* Sb<sub>2</sub>SeTe<sub>2</sub>, nanosheet, +1% equibiaxial in-plane strain: PBE (remark: without LO-TO splitting) top zone-centre optical mode 176 cm⁻¹
* RuNiGeSi (P2<sub>1</sub>/m, No. 11), under biaxial strain of +3% in the (010) plane: PBEsol near-Fermi-level density of states (DOS, window half-width ≈ 0.2 eV) 0.426 states/eV per atom, energy relative to the unstrained structure 24.63 meV per atom, mean biaxial stress (tension positive) 9.359 GPa